Computed values

| compound | case | method | remark | result |
|---|---|---|---|---|
| amorphous InGaZnO₄ with a low mass density of 5.53 g cm⁻³ | O atom (bonded to 2 In and 2 Zn; 3.47 Å from the defect) at an O vacancy (charge 0; the missing O was bonded to 1 Ga and 2 Zn; nearest metals Ga at 1.4 Å, Zn at 1.8 Å, Ga at 2.9 Å, Zn at 3.1 Å and Ga at 3.8 Å) | LAK on r²SCAN geometries | such values missed their lab check; a learned potential made the glass | ¹⁷O NMR quadrupolar coupling parameter C_Q -2.85 MHz |
| a-In-Ga-O (cation ratio In:Ga = 2:1) | O atom (bonded to 2 In and 1 Ga; 3.93 Å from the defect) at interstitial H (charge +1; as a hydroxyl; nearest metals In at 2.6 Å, In at 2.6 Å, In at 2.9 Å, In at 3.2 Å and Ga at 3.4 Å) | LAK on r²SCAN geometries | such values missed their lab check; a learned potential made the glass | ¹⁷O NMR quadrupolar coupling parameter C_Q 3.28 MHz |
| amorphous Ga₂O₃ (a-Ga₂O₃) | O atom (bonded to 3 Ga; 2.69 Å from the defect) at an O vacancy holding two H (charge +2; as one H on metal and a hydroxyl; the missing O was bonded to 3 Ga; nearest metals Ga at 1.8 Å, Ga at 1.9 Å, Ga at 2.2 Å, Ga at 2.8 Å and Ga at 2.9 Å) | HSE06 on r²SCAN geometries | such values missed their lab check; a learned potential made the glass | ¹⁷O NMR quadrupolar coupling parameter C_Q 5.84 MHz |
| amorphous indium gallium zinc oxide with an atomic ratio of In:Ga:Zn = 2:1:2 | O atom (bonded to 1 In and 3 Zn; 3.50 Å from the defect) at an O vacancy (charge 0; the missing O was bonded to 2 In and 2 Zn; nearest metals Zn at 1.6 Å, Zn at 1.7 Å, In at 1.9 Å, In at 2.6 Å and Ga at 3.4 Å) | r²SCAN | such values missed their lab check; a learned potential made the glass | ¹⁷O NMR quadrupolar coupling parameter C_Q -2.35 MHz; electric-field-gradient (EFG) asymmetry η 0.37 |
| amorphous In-Ga-Zn oxide (In:Ga:Zn = 2:1:1) | O atom (bonded to 3 In and 1 Zn; 2.63 Å from the defect) at interstitial H (charge -1; as a hydroxyl; nearest metals Zn at 2.3 Å, In at 2.6 Å, In at 2.7 Å, In at 3.0 Å and In at 3.0 Å) | HSE06 on r²SCAN geometries | such values missed their lab check; a learned potential made the glass; it may ionize in a larger cell; metals trap two of the electrons, and in HSE06 such forms are almost never as stable as charge +1 | ¹⁷O NMR quadrupolar coupling parameter C_Q -2.12 MHz |
| a-In-Ga-O (cation ratio In:Ga = 1:1) | O atom (bonded to 3 In and 1 Ga at 1.86 to 2.31 Å), defect-free, quenched sample 3 | LAK on r²SCAN geometries | such values missed their lab check; a learned potential made the glass | ¹⁷O NMR quadrupolar coupling parameter C_Q -1.79 MHz |
| a-In-Zn-O (cation ratio In:Zn = 5:1) | O atom (bonded to 4 In and 1 Zn at 2.04 to 2.53 Å), defect-free, quenched sample 1 | HSE06 on r²SCAN geometries | such values missed their lab check; a learned potential made the glass | ¹⁷O NMR quadrupolar coupling parameter C_Q 1.32 MHz |
| a-In-Zn-O (cation ratio In:Zn = 1:3) | O atom (bonded to 1 In and 3 Zn; 3.88 Å from the defect) at an O vacancy holding two H (charge +2; as one H on metal and a hydroxyl; the missing O was bonded to 3 In and 1 Zn; nearest metals Zn at 2.1 Å, In at 2.1 Å, In at 2.2 Å, In at 2.7 Å and Zn at 2.8 Å) | LAK on r²SCAN geometries | such values missed their lab check; a learned potential made the glass | ¹⁷O NMR quadrupolar coupling parameter C_Q -2.77 MHz |
| amorphous indium gallium zinc oxide with an atomic ratio of In:Ga:Zn = 1:3:2 | O atom (bonded to 2 Ga and 2 Zn; 2.77 Å from the defect) at interstitial H (charge -1; as H on metal; nearest metals Zn at 1.6 Å, Ga at 2.2 Å, Zn at 2.7 Å, Ga at 2.9 Å and In at 3.0 Å) | r²SCAN | such values missed their lab check; a learned potential made the glass; usually not the lowest form at this charge | ¹⁷O NMR quadrupolar coupling parameter C_Q 2.80 MHz; electric-field-gradient (EFG) asymmetry η 0.10 |
| amorphous In2O3 | O atom (bonded to 4 In; 3.22 Å from the defect) at interstitial H (charge -1; as H on metal; nearest metals In at 1.8 Å, In at 2.0 Å, In at 2.8 Å, In at 3.2 Å and In at 3.3 Å) | LAK on r²SCAN geometries | such values missed their lab check; a learned potential made the glass; usually not the lowest form at this charge | ¹⁷O NMR quadrupolar coupling parameter C_Q 1.66 MHz |
| a-In-Zn-O (cation ratio In:Zn = 1:1) | O atom (bonded to 3 In and 1 Zn; 2.97 Å from the defect) at an O vacancy (charge +2; the missing O was bonded to 3 In and 2 Zn; nearest metals In at 2.0 Å, In at 2.4 Å, Zn at 2.5 Å, Zn at 2.7 Å and In at 2.7 Å) | HSE06 on r²SCAN geometries | such values missed their lab check; a learned potential made the glass | ¹⁷O NMR quadrupolar coupling parameter C_Q 2.43 MHz |
| amorphous indium gallium zinc oxide with an atomic ratio of In:Ga:Zn = 3:2:1 | O atom (bonded to 3 In and 1 Zn at 2.02 to 2.34 Å), defect-free, quenched sample 1 | LAK on r²SCAN geometries | such values missed their lab check; a learned potential made the glass | ¹⁷O NMR quadrupolar coupling parameter C_Q 3.17 MHz |